| Formula | System | Method | Distance from the Ce atom to its nearest neighbour, O (charge +1) [Å] | Displacement of the Ce atom from the lattice site (charge +1) [Å] |
|---|---|---|---|---|
| corundum-type Ga2O3 | gallium-site cerium (Ce(Ga)) | DFT (r2SCAN) | 2.11 | 0.29 |